DFT results

PET-OMat-S (machine-learned potential) run on CoIrAg [No. 107] finished: bulk modulus B_0 = 147 GPa
hybrid DFT (HSE06) run on Ba2LaZrO6 [No. 12] finished: electronic DOS in a window of about ±0.2 eV centered on the Fermi energy = 0.849 states/eV per atom, isotropic shear modulus μ (Hill approximation) = 45.59 GPa, E_Hill = 119.1 GPa, Poisson's ratio ν_H in the Hill approximation = 0.306, speed of sound (longitudinal, polycrystalline) = 5.239 km s⁻¹, aggregate shear-wave velocity V_S = 2.768 km s⁻¹
MACE-MPA-0 (machine-learned potential) run on MgCdZn2Te4 [R3m] finished: isotropic shear modulus μ (Hill approximation) = 15.30 GPa, E_Hill = 40.61 GPa, c11 = 63.17 GPa, c12 = 28.41 GPa, c13 = 23.87 GPa, c33 = 73.08 GPa
rVV10 run on CaClI [C2/m], +1.5% uniaxial strain along [001] (remark: without LO-TO splitting) finished: highest-frequency Γ mode without LO–TO splitting = 234 cm^-1